Calculated properties

| compound | system | functional | remark | plane-resolved DOS at E = E_F in cation plane no. 1 [per eV per cation] | plane-resolved DOS at E = E_F in cation plane no. 2 [per eV per cation] | plane-resolved DOS at E = E_F in cation plane no. 3 [per eV per cation] | plane-resolved DOS at E = E_F in cation plane no. 4 [per eV per cation] | plane-resolved DOS at E = E_F in cation plane no. 5 [per eV per cation] | plane-resolved DOS at E = E_F in cation plane no. 6 [per eV per cation] |
|---|---|---|---|---|---|---|---|---|---|
| ferroelectric o-phase (Pca21) Hf0.5Zr0.5O2 (001) layer between two grounded O-terminated IrO2 (100) contacts | 6 cation planes thick, ordered alloy, rutile IrO2 strained to fit the film, abrupt single-domain model, polarization counted from cubic fluorite, polarity named as it started, planes counted from the interface that the polarization points away from | r2SCAN+rVV10 | not checked against measurements; the film distorted out of its phase | 0.052 | 0.0030 | 0.00028 | 0.00021 | 0.0029 | 0.048 |